Simulation summary

| Formula | System | Theory | Remark | per-cell infrared absorption intensity for light polarized normal to the surface [km/mol] |
|---|---|---|---|---|
| (2×1)-reconstructed Si(100) surface with each dimer atom capped by a single H | band of the rock of CH3 bonded to N (the highest in wavenumber of 3 such; 2 modes per cell) at the reacting site after the step Si-H* + HfCp(NMe2)3 → Si-Hf(C5H5)(NMe2)2* + HNMe2, computational cell 1.2 nm² in area | rev-vdW-DF2 | not checked against measurements; the product may have lower forms | 4.0 |
| hydroxylated α-cristobalite SiO2(101) (single silanols, 4.9 OH/nm²) | band of the skeletal bend at CH bonded to two C and Ru (mixed with the bend of CH bonded to two C and Ru; skeletal bend at Ru bonded to five C and two O; the higher in wavenumber of 2 such; one mode per cell) at the reacting site after the step O-H* + RuCp2 → O-Ru(C5H5)* + CpH, computational cell 1.6 nm² in area | r²SCAN+rVV10 | not checked against measurements; the product may have lower forms | 2.1 |